DFT results

| formula | symmetry | system | theory | lowest zone-centre optic mode frequency (negative when imaginary) [cm⁻¹] |
|---|---|---|---|---|
| SnH4 | C2/c | at 2 GPa | HSE06+D3 | 39.90 |
| MgNiTh2N4 | Pmm2 | - | PBEsol | 72.55 |
| CdSe | P42/mnm | +3.6% shear strain between [110] and [001] | HSE12 | 17.43 |
| GeClBr | Pmn21 | - | r2SCAN+rVV10 | 40.66 |
| CsIO3 | Pmn21 | - | HSE06 | 36.65 |
| Hg5Se2Te3 | R3m | +1.5% uniaxial strain along [1-100] | Stillinger-Weber (force field) | 22.48 |
| chalcopyrite CdSnP2 | I-42d | +4.5% shear strain between [001] and [100] | PBEsol | 55.84 |
| KIF2 | P63/mmc | +1.5% biaxial strain in the (10-10) plane | PBEsol | -25.02 |